Computed values

zirconium iridium germanide (ZrIrGe2) (space group Immm, orthorhombic)
functional: DFT-r2SCAN
calculated energy band gap: 0.00 eV

sodium gold antimonide (Na2AuSb2) (space group C2/m, monoclinic)
functional: r²SCAN+rVV10
calculated energy band gap: 0.00 eV

potassium indium osmium oxide (K3In3OsO8) (space group R-3m, rhombohedral)
functional: DFT-HSE06
calculated energy band gap: 1.68 eV

C14H10N4O3 (space group P-1, triclinic)
functional: DFT-HSE06
calculated energy band gap: 2.24 eV

actinium ruthenium oxide (Ac2RuO5) (space group I4/m, tetragonal)
functional: DFT-HSE06
calculated energy band gap: 2.37 eV

BeSb2F12 (space group P1, triclinic)
functional: DFT-HSE06
calculated energy band gap: 6.99 eV

C3HAg2N3O3 (space group C2/c, monoclinic)
functional: DFT-HSE06
calculated energy band gap: 3.67 eV

cesium copper mercury fluoride (CsCuHgF6) (space group Imma, orthorhombic)
functional: DFT-HSE06
calculated energy band gap: 2.73 eV

Ag5AsS5 (space group C2/m, monoclinic)
functional: DFT-r2SCAN
calculated energy band gap: 0.00 eV

copper manganese tungsten oxide (CuMnWO6) (space group P42nm, tetragonal)
functional: DFT-HSE06
calculated energy band gap: 1.51 eV

CsFeH3CP2O10 (space group P21/c, monoclinic)
functional: DFT-HSE06
calculated energy band gap: 4.18 eV

half-Heusler MnIrSb (space group F-43m, cubic)
functional: DFT-r2SCAN
calculated energy band gap: 0.00 eV

iron tungsten nitride (Fe3W4N8) (space group C2/m, monoclinic)
functional: DFT-HSE06
calculated energy band gap: 0.00 eV

C12H12Cl2CuN8O8 (space group C2/m)
functional: r²SCAN+rVV10
calculated energy band gap: 1.37 eV

potassium thallium rhodium fluoride (K2TlRh3F12) (space group R-3m, rhombohedral)
functional: DFT-HSE06
calculated energy band gap: 2.83 eV

intermetallic Sc4NiRh2Pt (space group R-3m, rhombohedral)
functional: DFT-r2SCAN
calculated energy band gap: 0.00 eV

barium lanthanum titanium oxide (BaLa2TiO5) (space group Immm, orthorhombic)
functional: DFT-HSE06
calculated energy band gap: 0.08 eV

calcium titanium oxide (CaTi3O7) (space group Pnma, orthorhombic)
functional: DFT-HSE06
calculated energy band gap: 4.64 eV

copper manganese zirconium sulfide (Cu2MnZrS4) (space group I-42m, tetragonal)
functional: DFT-r2SCAN
calculated energy band gap: 1.42 eV

Ti2VRh5 (space group Pbam)
functional: DFT-r2SCAN
calculated energy band gap: 0.00 eV

palladium bismuth sulfide (Pd8Bi2S) (space group Immm, orthorhombic)
functional: DFT-HSE06
calculated energy band gap: 0.00 eV

Ca2MgAs2 (space group Cmc21)
functional: GW (G0W0@r²SCAN)
calculated energy band gap: 2.45 eV

rubidium plutonium oxide (RbPuO3) (space group Pm-3m, cubic)
functional: DFT-r2SCAN
calculated energy band gap: 1.10 eV

Ce2AsTe3 (space group P-4m2)
functional: DFT-HSE06
calculated energy band gap: 0.00 eV

intermetallic LaRhPtIn (space group P-3m1, trigonal)
functional: DFT-r2SCAN
calculated energy band gap: 0.00 eV

TmNpO4 (space group R-3m)
functional: DFT-HSE06
remark: 4f levels left out
calculated energy band gap: 2.56 eV

K2SnAsO (space group P21/m, monoclinic)
functional: DFT-HSE06
calculated energy band gap: 0.00 eV

CsGeBr2F (space group Cm, monoclinic)
functional: DFT-HSE06
calculated energy band gap: 2.60 eV

potassium copper tantalum sulfide (K2CuTaS4) (space group Fddd, orthorhombic)
functional: DFT-HSE06
calculated energy band gap: 3.40 eV

iron aluminum carbide (Fe4Al2C) (space group I41/amd, tetragonal)
functional: DFT-HSE06
calculated energy band gap: 0.00 eV

C7H14Ag2N4S2 (space group P-1, triclinic)
functional: DFT-HSE06
calculated energy band gap: 4.24 eV

PN2H (space group P2/c)
functional: DFT-HSE06
calculated energy band gap: 6.42 eV